DFT results

With r2SCAN meta-GGA, we obtain for an O atom (bonded to 3 In and 1 Ga; 2.93 Å from the defect) at interstitial H (charge -1; as a hydroxyl; nearest metals In at 2.5 Å, In at 2.6 Å, In at 2.7 Å, Ga at 2.8 Å and Ga at 3.1 Å) in amorphous oxide of In and Ga in the atomic ratio 2:1 (remark: such values missed their lab check; a learned potential made the glass; metals trap two of the electrons, and in HSE06 such forms are almost never as stable as charge +1; includes a lasting rearrangement of the glass) a ¹⁷O quadrupolar coupling constant C_Q of 2.59 MHz and a quadrupolar asymmetry parameter ηQ of 0.82.

With r2SCAN meta-GGA, we obtain for an O atom (bonded to 3 Ga; 2.94 Å from the defect) at an O vacancy (charge +2; the missing O was bonded to 2 Ga; nearest metals Ga at 2.7 Å, Ga at 2.7 Å, Ga at 2.9 Å, Ga at 2.9 Å and Ga at 3.4 Å) in amorphous oxide of In and Ga in the atomic ratio 1:5 (remark: such values missed their lab check; a learned potential made the glass; includes a lasting rearrangement of the glass) a ¹⁷O quadrupolar coupling constant C_Q of 5.69 MHz and a quadrupolar asymmetry parameter ηQ of 0.59.

Calculations on an O atom (bonded to 1 In, 2 Ga and 1 Zn; 3.72 Å from the defect) at interstitial H (charge +1; as a hydroxyl; nearest metals Zn at 2.3 Å, Zn at 2.5 Å, In at 2.6 Å, In at 2.8 Å and In at 2.8 Å) in amorphous indium gallium zinc oxide with an atomic ratio of In:Ga:Zn = 3:1:1 with HSE06 on r2SCAN geometries (remark: such values missed their lab check; a learned potential made the glass; includes a lasting rearrangement of the glass) yield a ¹⁷O quadrupolar coupling constant C_Q of 3.19 MHz.

Calculations on an O atom (bonded to 1 In and 2 Ga; 3.40 Å from the defect) at an O vacancy (charge 0; the missing O was bonded to 3 In; nearest metals In at 1.9 Å, In at 2.0 Å, In at 2.6 Å, Ga at 2.7 Å and Ga at 3.2 Å) in amorphous In-Ga-Zn oxide (In:Ga:Zn = 2:1:3) with r2SCAN meta-GGA (remark: such values missed their lab check; a learned potential made the glass) yield a ¹⁷O quadrupolar coupling constant C_Q of 3.95 MHz and a quadrupolar asymmetry parameter ηQ of 0.28.

Calculations on an O atom (bonded to 1 In and 2 Ga; 2.44 Å from the defect) at an O vacancy (charge 0; the missing O was bonded to 3 Ga; nearest metals Ga at 1.5 Å, In at 2.2 Å, Ga at 2.8 Å, Ga at 2.9 Å and Ga at 3.4 Å) in amorphous In-Ga oxide (In:Ga = 1:2) with LAK on r2SCAN geometries (remark: such values missed their lab check; a learned potential made the glass) yield a ¹⁷O quadrupolar coupling constant C_Q of -5.75 MHz.

Calculations on an O atom (bonded to 4 Ga; 2.79 Å from the defect) at an O vacancy (charge 0; the missing O was bonded to 3 Ga; nearest metals Ga at 1.5 Å, Ga at 1.5 Å, Ga at 2.4 Å, Ga at 2.9 Å and Ga at 3.3 Å) in amorphous oxide of Ga and Zn in the atomic ratio 5:1 with LAK on r2SCAN geometries (remark: such values missed their lab check; a learned potential made the glass) yield a ¹⁷O quadrupolar coupling constant C_Q of -2.24 MHz.

With r2SCAN meta-GGA, we obtain for an O atom (bonded to 1 In, 1 Ga and 2 Zn; 3.85 Å from the defect) at an O vacancy holding two H (charge +2; as one H on metal and a hydroxyl; the missing O was bonded to 3 Ga; nearest metals Ga at 1.5 Å, Zn at 2.9 Å, Ga at 3.0 Å, Ga at 3.0 Å and Ga at 3.0 Å) in amorphous indium gallium zinc oxide with an atomic ratio of In:Ga:Zn = 1:4:1 (remark: such values missed their lab check; a learned potential made the glass; includes a lasting rearrangement of the glass) a ¹⁷O quadrupolar coupling constant C_Q of -2.53 MHz and a quadrupolar asymmetry parameter ηQ of 0.83.

Calculations on an O atom (bonded to 2 In and 1 Ga; 3.87 Å from the defect) at interstitial H (charge -1; as H on metal; nearest metals Zn at 1.6 Å, In at 2.0 Å, Zn at 2.4 Å, Zn at 2.6 Å and Zn at 3.2 Å) in amorphous indium gallium zinc oxide with an atomic ratio of In:Ga:Zn = 5:1:6 with LAK on r2SCAN geometries (remark: such values missed their lab check; a learned potential made the glass; usually not the lowest form at this charge; includes a lasting rearrangement of the glass) yield a ¹⁷O quadrupolar coupling constant C_Q of -4.74 MHz.

With HSE06 on r2SCAN geometries, we obtain for an O atom (bonded to 4 In; 3.70 Å from the defect) at an O vacancy holding two H (charge +2; as one H on metal and a hydroxyl; the missing O was bonded to 4 In; nearest metals In at 2.2 Å, In at 2.2 Å, In at 2.2 Å, In at 2.7 Å and In at 3.8 Å) in amorphous oxide of In and Ga in the atomic ratio 3:1 (remark: such values missed their lab check; a learned potential made the glass) a ¹⁷O quadrupolar coupling constant C_Q of 1.93 MHz.

With LAK on r2SCAN geometries, we obtain for an O atom (bonded to 1 In, 1 Ga and 1 Zn at 1.84 to 2.07 Å) in amorphous indium gallium zinc oxide with an atomic ratio of In:Ga:Zn = 2:3:1 (sample 8, generated by quenching, no defect introduced) (remark: such values missed their lab check; a learned potential made the glass) a ¹⁷O quadrupolar coupling constant C_Q of 5.26 MHz.

Calculations on an O atom (bonded to 3 Ga; 3.61 Å from the defect) at interstitial H (charge -1; as H on metal; nearest metals Zn at 1.6 Å, Zn at 2.0 Å, Zn at 3.2 Å, Ga at 3.2 Å and Zn at 3.5 Å) in amorphous oxide of Ga and Zn in the atomic ratio 1:1 with HSE06 on r2SCAN geometries (remark: such values missed their lab check; a learned potential made the glass; usually not the lowest form at this charge) yield a ¹⁷O quadrupolar coupling constant C_Q of 5.85 MHz.

Calculations on an O atom (bonded to 2 Ga and 2 Zn; to 2 Ga and 1 Zn without the defect; 2.85 Å from the defect) at interstitial H (charge -1; as H on metal; nearest metals Zn at 1.6 Å, Zn at 1.9 Å, Zn at 2.7 Å, Ga at 2.9 Å and Zn at 3.3 Å) in amorphous indium gallium zinc oxide with an atomic ratio of In:Ga:Zn = 1:3:6 with HSE06 on r2SCAN geometries (remark: such values missed their lab check; a learned potential made the glass; usually not the lowest form at this charge; includes a lasting rearrangement of the glass; the sign means little, as η is near 1) yield a ¹⁷O quadrupolar coupling constant C_Q of 2.96 MHz.